Simulation summary

| crystal | system | theory | remark | log10 of the uptake rate ratio of Ru(0001) to SiO₂ at 250 °C | log10 of the uptake rate ratio of Ru(0001) to SiO₂ at 350 °C |
|---|---|---|---|---|---|
| clean (0001) surface of ruthenium in comparison with amorphous SiO₂ bearing 4.1 OH per square nanometer | initial uptake of (2,4-dimethylpentadienyl)(ethylcyclopentadienyl)ruthenium after the inhibitor trimethoxy(propyl)silane (100 Pa; a layer with a one-molecule gap in each cell wherever it stays), precursor at 10 Pa | transition-state theory on optB88-vdW//r²SCAN+rVV10 (no better than guessing on published processes) | r2SCAN+rVV10 missed its lab check on sticking probabilities; first steps on ideal surfaces, not a film's selectivity; one patch of a glass that a learned potential made; the slab has a lower form; this approach missed its lab check on selectivity; uptake on SiO2 is rough | 10.7 | 8.8 |